First-principles data

α-cristobalite SiO$_2$(101) with a single-silanol density of 4.9 nm⁻², band of the O-H stretch of OH bonded to Hf (one mode per cell) at the reacting site after the step Hf-O-H* + GaMe3 → Hf-O-GaMe2* + CH4 (earlier: HfCl4 binds at O-H and loses Cl as HCl, then H2O replaces the grafted group's Cl with OH, releasing HCl (three times)), 1.6 nm² cell by r2SCAN+rVV10 (remark: not checked against measurements; the product may have lower forms) -> out-of-plane IR intensity per cell 6.0 km/mol
(0001) face of beta-Si$_3$N$_4$ carrying 6.0 NH$_2$ sites and 6.0 NH sites per nm², band of the rock of NH2 bonded to Hf and Si (mixed with the twist of NH2 bonded to Hf and Si; one mode per cell) at the reacting site before the step N-HfCl3* + N2H4 → N-HfCl2(NHNH2)* + HCl (earlier: HfCl4 binds at N-H and loses Cl as HCl), 1.5 nm² cell by GGA-PBEsol (remark: not checked against measurements; less sure, as it couples to atoms that were held; rough, from few k-points) -> in-plane infrared intensity I$_x$ + I$_y$ per cell 150 km/mol
pristine Cu(111), band of the bend of CH bonded to two C (mixed with the bend of CH bonded to two C and Ru; bend of CH bonded to two C and Cu; one mode per cell) at the reacting site after the step RuCp2 → Ru(C5H5)* + C5H5*, 0.9 nm² cell by rev-vdW-DF2 (remark: not checked against measurements; the product may have lower forms) -> out-of-plane IR intensity per cell 0.2 km/mol
pristine Ru(0001), band of the twist of CH2 bonded to C and three Ru (one mode per cell) at the reacting site before the step ZnEt* → Zn* + Et* (earlier: ZnEt2 dissociates at its bond to Et), 1.0 nm² cell by r2SCAN+rVV10 (remark: not checked against measurements) -> out-of-plane IR intensity per cell 0.0 km/mol
hydroxylated h-La$_2$O$_3$(0001) (10.0 OH nm⁻²), band of the antisymmetric Si-C stretch of CH3 bonded to Si (mixed with the rock of CH3 bonded to Si; 2 modes per cell) at the reacting site after the step O-H* + SiMe3(NMe2) → O-SiMe3* + HNMe2, 1.2 nm² cell by GGA-PBEsol (remark: not checked against measurements; one of several forms of this termination; the product may have lower forms) -> out-of-plane IR intensity per cell 0.1 km/mol
pristine Ta(110), band of the bend of CH bonded to two C and two Ta (mixed with the C-C stretch of CH bonded to two C and Ta; the highest in wavenumber of 9 such; one mode per cell) at the reacting site after the step RuCp2 → Ru(C5H5)* + C5H5*, 1.2 nm² cell by r2SCAN+rVV10 (remark: not checked against measurements; the product may have lower forms) -> out-of-plane IR intensity per cell 0.0 km/mol
hydroxylated monoclinic HfO2(-111), with 2.3 terminal OH and 2.3 bridging OH per nm², band of the antisymmetric Mo-F stretch of F bonded to Mo (one mode per cell) at the reacting site before the step O-MoF5* + H2O → O-MoF4(OH)* + HF (earlier: MoF6 binds at O-H and loses F as HF), 1.3 nm² cell by r2SCAN+rVV10 (remark: not checked against measurements; other bonds also changed, which the equation doesn't show) -> out-of-plane IR intensity per cell 0.1 km/mol
hydroxylated α-Al$_2$O$_3$(1$\bar{1}$02) surface with 4.1 terminal and 4.1 bridging OH groups per nm², band of the O-H stretch of OH bonded to Al (one mode per cell) at the reacting site after the step O-H* + HfCl4 → O-HfCl3* + HCl, 1.2 nm² cell by r2SCAN+rVV10 (remark: not checked against measurements; the product may have lower forms) -> out-of-plane IR intensity per cell 15 km/mol
H–Si(100)(2×1) with one Si–H bond per dimer atom, band of the symmetric C-H stretch of CH2 bonded to two C (one mode per cell) at the reacting site after the step Si-H* + Ru(EtCp)(dmpd) → Si-Ru(EtCp)* + Hdmpd (dmpd = 2,4-dimethylpentadienyl), 1.2 nm² cell by GGA-PBEsol (remark: not checked against measurements; the product may have lower forms) -> out-of-plane IR intensity per cell 10 km/mol
Ge(100)-(2×1), with one H on each dimer atom, band of the antisymmetric N-C stretch of CH3 bonded to N (one mode per cell) at the reacting site after the step Ge-H* + SiMe3(NMe2) → Ge-NMe2* + SiHMe3, 1.3 nm² cell by rev-vdW-DF2 (remark: not checked against measurements; the product may have lower forms) -> out-of-plane IR intensity per cell 2.7 km/mol
pristine Al(111), band of the Mo-Cl stretch of Cl bonded to Mo (one mode per cell) at the reacting site after the step MoO2Cl2 → MoOCl2* + O*, 1.1 nm² cell by rev-vdW-DF2 (remark: not checked against measurements; the product may have lower forms) -> out-of-plane IR intensity per cell 4.0 km/mol
bare monoclinic ZrO2(-111), band of the skeletal bend at N bonded to two C and two Zr (mixed with the rock of CH3 bonded to N; the higher in wavenumber of 2 such; one mode per cell) at the reacting site after the step SiMe3(NMe2) → SiMe3* + NMe2*, 1.3 nm² cell by GGA-PBEsol (remark: not checked against measurements; the product may have lower forms) -> out-of-plane IR intensity per cell 2.2 km/mol
pristine Rh(111), band of the skeletal bend at Mo bonded to five F and three Rh (mixed with the Mo-F stretch of F bonded to Mo and Rh; the higher in wavenumber of 2 such; one mode per cell) at the reacting site after the step MoF6 → MoF5* + F*, 1.0 nm² cell by rev-vdW-DF2 (remark: not checked against measurements; the product may have lower forms) -> out-of-plane IR intensity per cell 3.5 km/mol
amorphous InGaZnO$_4$ surface model (OH coverage = 6.9 nm⁻²), band of the wag of SiH2 bonded to two O (one mode per cell) at the reacting site after the step O-SiH2(NHtBu)* + H2O → O-SiH2(OH)* + tBuNH2 (earlier: SiH2(NHtBu)2 binds at O-H and loses NHtBu as tBuNH2), 1.2 nm² cell by GGA-PBEsol (remark: not checked against measurements; one small patch, and a learned potential made the glass; the product may have lower forms; rough, from few k-points) -> in-plane infrared intensity I$_x$ + I$_y$ per cell 210 km/mol
MgO(111) bearing 13.1 bridging OH per nm², band of the antisymmetric Hf-N stretch of N bonded to two C and Hf (mixed with the rock of CH3 bonded to N; one mode per cell) at the reacting site after the step O-H* + Hf(NMe2)4 → O-Hf(NMe2)3* + HNMe2, 0.9 nm² cell by GGA-PBEsol (remark: not checked against measurements; the product may have lower forms; rough, from few k-points) -> in-plane infrared intensity I$_x$ + I$_y$ per cell 91 km/mol
pristine W(110), band of the symmetric W-O stretch of O bonded to C and two W (mixed with the Mo-C stretch of C bonded to Mo and O; 2 modes per cell) at the reacting site after the step Mo(CO)6 → Mo(CO)5* + CO*, 1.1 nm² cell by rev-vdW-DF2 (remark: not checked against measurements; the product may have lower forms) -> out-of-plane IR intensity per cell 1.5 km/mol